Formula & Space group & Case & Theory & Remark & Effective mass of electrons [mₑ] & experimental value \\
\hline
BaPbHfSnO$_{6}$ & I$\bar{4}$ & - & optB86b-vdW & - & 0.42 & - \\
SiS2O6 & P21/c & - & r2SCAN & - & 1.98 & - \\
LiCa$_{3}$MgB$_{3}$N$_{6}$ & R$\bar{3}$m & - & PBEsol & - & 0.39 & - \\
In$_{5}$Ga$_{3}$Te$_{2}$Se$_{2}$S$_{4}$ & P3m1 & - & r2SCAN+D3(BJ)-ATM & - & 0.18 & - \\
Cs$_{3}$Rb$_{3}$Cl$_{3}$I$_{2}$Br & Cmm2 & - & PBE & - & 0.32 & - \\
MgCd$_{3}$O$_{4}$ & Pm & - & r2SCAN & - & 0.17 & - \\
HfPt$_{2}$S$_{6}$ & P$\bar{3}$1m & nanosheet, 1-layer & PBEsol & - & 1.02 & - \\
Sn$_{3}$ZnO$_{4}$ & Amm2 & nanosheet, thickness of 2 layers & PBE+D3(BJ) & doubtful & 0.49 & - \\
CsSnI2Br perovskite & P4/mmm & - & revPBE & - & 0.09 & - \\
Mg$_{3}$Al$_{2}$Si$_{3}$N$_{8}$ & Pm & - & PBEsol & - & 0.37 & - \\
AsP2N5 & Cm & - & optB88-vdW & doubtful & 0.88 & - \\
MgCd$_{2}$ZnTeS$_{3}$ & P1 & - & GLLB-SC & - & 0.20 & - \\
Mg$_{3}$Zn$_{2}$CdTe$_{6}$ & P31m & - & PBEsol+D3 & - & 0.11 & - \\
Sc$_{3}$GaAlN$_{5}$ & I4mm & - & PBEsol & doubtful: the gap is so narrow that the bands may be inverted & 0.21 & - \\
Ga2AlAs2Sb & I-4m2 & - & PBE & doubtful: the gap is so narrow that the bands may be inverted & 0.02 & - \\
ordered PbTe$_{0.25}$S$_{0.25}$Se$_{0.5}$ & I4/mmm, tetragonal & - & revPBE & - & 0.14 & - \\
SnSiGe2O8 & Imm2 & - & TPSS & - & 0.24 & - \\
InB$_{2}$Al$_{3}$P$_{6}$ & Cm & - & PBE & - & 0.35 & - \\
Sn$_{4}$Se$_{5}$S$_{3}$ & Cm & nanosheet, 1-layer & LDA & doubtful & 0.31 & - \\
SnBiSbTe4 & P21/m & - & rev-vdW-DF2 & doubtful: the gap is so narrow that the bands may be inverted & 0.10 & - \\
cubic strontium fluoride & Fm$\bar{3}$m & - & vdW-DF & - & 0.51 & - \\
ScInAl2O6 & Cm & - & AM05 & - & 0.38 & - \\
SSb$_{2}$SeTe & R3m & - & LDA & - & 0.94 & - \\
SnGeSeS$_{3}$ & Pm & - & LDA & doubtful: the gap is so narrow that the bands may be inverted & 0.37 & - \\
2H epsilon-gallium selenide & - & nanosheet, thickness of 4 layers & PBE+D3(BJ) & - & 0.13 & - \\
Y$_{6}$Sc$_{4}$InGaN$_{12}$ & C2/m & - & r2SCAN & - & 0.31 & - \\
Hf$_{3}$Se$_{5}$S & P31m & - & PBE+D3(BJ) & - & 0.43 & - \\
Si$_{2}$GeN$_{4}$ & P1 & - & LDA & - & 0.50 & - \\
BaSrCeSnO$_{6}$ & Pmmm & - & PBEsol & doubtful & 8.94 & - \\
rocksalt barium oxide & Fm$\bar{3}$m & - & PBE & - & 0.51 & BaO (phase not stated): electron mass 0.59 m_e (600 K, Hall mobility) \\
Sn$_{2}$Ge$_{2}$Se$_{2}$STe & Pm & - & LDA & - & 0.29 & - \\
Li$_{2}$NbBiO$_{6}$ & R$\bar{3}$ & - & PBEsol & - & 0.70 & - \\